RPBE//rev-vdW-DF2 predicts that the reaction Ru(dmbd)(CO)3* → Ru(CO)3* + dmbd* on Ru(0001) precovered with 7.5 O per nm² (1.59 nm² cell, dmbd: 2,3-dimethylbutadiene) (remark: an adsorbed state may be short-lived; a lower path may have been missed; only an estimate, as no saddle converged; the reactant is unbound in this method, so this means little) has a reaction barrier measured from the adsorbed reactant of 0.57 eV.